Calculations on InAl4P2As3(0 1 0) [Cm, no. 8] (d_slab = 4.0 Å) with DFT (LDA) yield an IP of 5.8 eV. Calculations on a neutral vacancy on the S sublattice (next to 1 Cd, 1 Mg and 2 Zn) in Mg2CdZn3S6 [Cm, no. 8] (relative to the pure elements, supercell of 48 atoms) with MACE-MPA-0 (machine-learned potential) yield an E_form of 3.3 eV.